Task: estimate the PBEsol result for Ti2W3CN4 in P3m1 (-1.5% biaxial strain in the (0001) plane).
Answer: lattice constant a 2.826 Å, lattice constant c 13.97 Å, density 12.29 g/cm³, mean distance to the nearest neighbour 2.126 Å, shortest distance from Ti to its first shell of neighbours 2.102 Å and longest distance from Ti to its first shell of neighbours 2.187 Å